DFT results

DFT-r2SCAN run on AgBr2Cs [R-3m] finished: static dielectric constant = 8.8
DFT-r2SCAN run on Cd2Mg4Se5Te [P1] finished: static dielectric constant = 7.8
DFT-r2SCAN run on Al3Ga2InN6 [P3m1] finished: static dielectric constant = 9.4
DFT-PBEsol run on Ga2GeO4 [Ama2], +2% isotropic strain within the (010) plane finished: static dielectric constant = 10.5